DFT results

ordered Sc0.5In0.25Ga0.25N (space group I4/mmm, #139) by r²SCAN -> calculated widest gap near the Fermi level 0.609 eV, calculated gap between filled and empty levels 0.609 eV
AsBeLi (space group P4/nmm, #129) by B3LYP -> calculated widest gap near the Fermi level 2.357 eV, calculated gap between filled and empty levels 2.357 eV